Simulation summary

Q: What does r2SCAN+D3(BJ) give for TaWSSe3 [#164] (P = 8 GPa)?
A: The electronic DOS in a window of about ±0.4 eV centered on the Fermi energy is 0.323 states/eV per atom.